## TiV2Ir (#216), neutral titanium on the vanadium site (next to 4 Ti and 4 V), 32-atom supercell, referenced to the pure elements
DFT-r2SCAN results
E_f: 0.17 eV

## Hf3PtS8, neutral hafnium vacancy defect (site 1 of 2) in a sheet, 36-atom supercell, referenced to the pure elements
DFT-PBEsol results
E_f: 7.12 eV

## Ga6Se5S, neutral selenium vacancy defect (site 4 of 5) in a sheet, 36-atom supercell, referenced to the pure elements
DFT (LDA) results
remark: doubtful: it includes the strain energy of another functional's geometry
E_f: 2.88 eV

## Zr6SnBi2 (P31m), neutral Zr vacancy (11-fold site), 27-atom cell, from the pure elements
PET-MAD-S 1.6 (machine-learned potential) results
E_f: 2.17 eV